Computed values

HfGe₂O₆ (C2/c, No. 15), vacancy on the O sublattice (V_O), site 8f at 0.13 0.49 0.95 | DD-RSH-CAM | (2+/0) CTL above the VBM: 4.58 eV | (2+/0) CTL below the CBM: 3.55 eV | (0/1-) CTL above the VBM: 6.78 eV | (0/1-) CTL below the CBM: 1.36 eV | (1-/2-) CTL above the VBM: 6.90 eV | (1-/2-) CTL below the CBM: 1.24 eV
PbTi2O6 (C2/m), interstitial Pb | hybrid DFT (HSE06) (remark: further charges may be stable) | (1+/0) CTL above the VBM: 2.22 eV | (1+/0) CTL below the CBM: 0.00 eV
barium bismuth indium selenide Ba₂BiInSe₅ (Cmc2₁, No. 36), K replacing Ba (K_Ba), site 4a at 0 0.13 0.37 | DD-RSH-CAM | (1+/1-) CTL above the VBM: 0.34 eV | (1+/1-) CTL below the CBM: 1.69 eV
barium hafnium oxide Ba₄Hf₃O₁₀ (I4/mmm, No. 139), Nb replacing Hf (Nb_Hf), site 2a at 0 0 0 | DD-RSH-CAM | (1+/0) CTL above the VBM: 4.48 eV | (1+/0) CTL below the CBM: 1.96 eV | (0/1-) CTL above the VBM: 5.12 eV | (0/1-) CTL below the CBM: 1.32 eV
HfZrO4 (Pc), F on O's site next to Ti on Hf's site, an ordered alloy | PBE0 | (2+/1+) CTL above the VBM: 0.92 eV | (1+/0) CTL above the VBM: 3.74 eV | (0/1-) CTL above the VBM: 5.21 eV
lithium magnesium silicide Li₂MgSi (P-43m, No. 215), B replacing Si (B_Si) | r2SCAN with HSE06 band edges | (0/1-) CTL above the VBM: 0.01 eV | (0/1-) CTL below the CBM: 0.49 eV
Mg₂AsN₃ (Cmc2₁, No. 36), Mg on the As site (Mg_As) | hybrid DFT (HSE06) | (2-/3-) CTL above the VBM: 2.81 eV | (2-/3-) CTL below the CBM: 1.29 eV
Ba2NdSbO6 (R-3), Nd on Ba's site | DD-RSH-CAM (remark: 4f levels left out) | (1+/1-) CTL above the VBM: 5.31 eV | (1+/1-) CTL below the CBM: 1.83 eV